Computed values

Within r2SCAN, Pd8GeSb2 (Immm) is found to have an electron occupation of the 5s subshell per antimony atom of 1.5, a Sb 5s-band center vs. EF (occupied states) of -10.54 eV, an electron occupation of the 5p subshell per antimony atom of 3.2 and a Sb 5p-band center vs. EF (occupied states) of -4.66 eV.
Within r2SCAN+rVV10, K3TlCe2S6 (C2/m, monoclinic) is found to have an electron occupation of the 4f subshell per cerium atom of 1.0, a normalized first moment of the occupied Ce 4f projected density of states about the VBM of -1.42 eV, an electron occupation of the 3p subshell per sulfur atom of 4.7 and a normalized first moment of the occupied S 3p projected density of states about the VBM of -2.02 eV.
Pd9Cu2Te (P4/mmm, tetragonal) was studied in r2SCAN, where its electron occupation of the 4d subshell per palladium atom equals 9.3, its Pd 4d-band center vs. EF (occupied states) equals -2.66 eV, its electron occupation of the 3d subshell per copper atom equals 9.8, its Cu 3d-band center vs. EF (occupied states) equals -2.07 eV, its electron occupation of the 5s subshell per tellurium atom equals 1.8 and its Te 5s-band center vs. EF (occupied states) equals -12.38 eV.
KEu(SeO4)2 (P-1, triclinic) was studied in r2SCAN, where its electron occupation of the 3p subshell per potassium atom equals 6.0, its normalized first moment of the occupied K 3p projected density of states about the VBM equals -10.58 eV, its electron occupation of the 5d subshell per europium atom equals 1.1, its normalized first moment of the occupied Eu 5d projected density of states about the VBM equals -3.26 eV, its electron occupation of the 4f subshell per europium atom equals 6.2 and its normalized first moment of the occupied Eu 4f projected density of states about the VBM equals -0.88 eV.
Within r2SCAN, Pt7CuBi2Sb2 (I4/mmm, tetragonal) is found to have an electron occupation of the 6p subshell per bismuth atom of 3.0, a Bi 6p-band center vs. EF (occupied states) of -3.57 eV, an electron occupation of the 5s subshell per antimony atom of 1.7, a Sb 5s-band center vs. EF (occupied states) of -9.86 eV, an electron occupation of the 5p subshell per antimony atom of 3.2 and a Sb 5p-band center vs. EF (occupied states) of -3.95 eV.
HfZrTiAg (P4mm, tetragonal) was studied in r2SCAN, where its electron occupation of the 5d subshell per hafnium atom equals 3.2, its Hf 5d-band center vs. EF (occupied states) equals -1.59 eV, its electron occupation of the 4d subshell per zirconium atom equals 3.3, its Zr 4d-band center vs. EF (occupied states) equals -1.36 eV, its electron occupation of the 3d subshell per titanium atom equals 2.8 and its Ti 3d-band center vs. EF (occupied states) equals -1.21 eV.
CoGeF6 (R-3, rhombohedral) was studied in r2SCAN+U, where its electron occupation of the 2p subshell per fluorine atom equals 5.6 and its normalized first moment of the occupied F 2p projected density of states about the VBM equals -3.90 eV.
Within r2SCAN, Ba2MoO5 (Pna21) is found to have an electron occupation of the 5p subshell per barium atom of 5.9, a normalized first moment of the occupied Ba 5p projected density of states about the VBM of -10.61 eV, an electron occupation of the 4d subshell per molybdenum atom of 3.4, a normalized first moment of the occupied Mo 4d projected density of states about the VBM of -4.00 eV, an electron occupation of the 2p subshell per oxygen atom of 5.0 and a normalized first moment of the occupied O 2p projected density of states about the VBM of -2.00 eV.
TiSi2O6 (C2/c, monoclinic) was studied in r2SCAN, where its electron occupation of the 3d subshell per titanium atom equals 1.9, its normalized first moment of the occupied Ti 3d projected density of states about the VBM equals -3.15 eV, its electron occupation of the 3p subshell per silicon atom equals 0.9, its normalized first moment of the occupied Si 3p projected density of states about the VBM equals -4.31 eV, its electron occupation of the 2p subshell per oxygen atom equals 5.1 and its normalized first moment of the occupied O 2p projected density of states about the VBM equals -2.50 eV.
Within r2SCAN, Ti2CoPt2CuZn2 (P-4m2, tetragonal) is found to have an electron occupation of the 3d subshell per copper atom of 9.7, a Cu 3d-band center vs. EF (occupied states) of -3.30 eV, an electron occupation of the 3d subshell per zinc atom of 10 and a Zn 3d-band center vs. EF (occupied states) of -7.40 eV.
Within r2SCAN, LaMn9Si4 (I4/mcm, tetragonal) is found to have an electron occupation of the 3p subshell per silicon atom of 3.3 and a Si 3p-band center vs. EF (occupied states) of -3.78 eV.
K5TlF6 (C2/m) was studied in r2SCAN, where its electron occupation of the 2p subshell per fluorine atom equals 5.8 and its normalized first moment of the occupied F 2p projected density of states about the VBM equals -1.87 eV.
MnNi12Zn3 (P4/mmm) was studied in r2SCAN, where its electron occupation of the 3d subshell per manganese atom equals 5.7, its Mn 3d-band center vs. EF (occupied states) equals -2.61 eV, its electron occupation of the 3d subshell per nickel atom equals 8.9, its Ni 3d-band center vs. EF (occupied states) equals -1.94 eV, its electron occupation of the 3d subshell per zinc atom equals 10 and its Zn 3d-band center vs. EF (occupied states) equals -7.29 eV.
Within r2SCAN, ordered Hf0.5Ti0.5NbC2 (P2/m, monoclinic) is found to have an electron occupation of the 5d subshell per hafnium atom of 2.9, an electron occupation of the 3d subshell per titanium atom of 2.7, a Ti 3d-band center vs. EF (occupied states) of -3.47 eV, an electron occupation of the 4d subshell per niobium atom of 3.8, an electron occupation of the 2p subshell per carbon atom of 3.3 and a C 2p-band center vs. EF (occupied states) of -3.91 eV.
Within r2SCAN+rVV10, Cs3La3US8 (R-3m, rhombohedral) is found to have an electron occupation of the 5f subshell per uranium atom of 2.8, a normalized first moment of the occupied U 5f projected density of states about the VBM of -0.94 eV, an electron occupation of the 3p subshell per sulfur atom of 4.8 and a normalized first moment of the occupied S 3p projected density of states about the VBM of -2.63 eV.
Within r2SCAN, Li2Pb9(P4O13)2(P2O7)2 (P-1, triclinic) is found to have an electron occupation of the 2p subshell per oxygen atom of 5.0 and a normalized first moment of the occupied O 2p projected density of states about the VBM of -3.03 eV.